DFT (LDA) predicts that a two-dimensional structure of PdSeO3 (palladium selenite) (remark: doubtful) has a computed maximum gap around the Fermi energy of 1.108 eV.
DFT-PBE gives a substitutional aluminum impurity at the silicon site (Al(Si)) (site 2 of 3) in PbSiC2 (P3m1, #156) (1 in 9) a computed maximum gap around the Fermi energy of 0.636 eV and a computed occupied-unoccupied gap of 0.000 eV.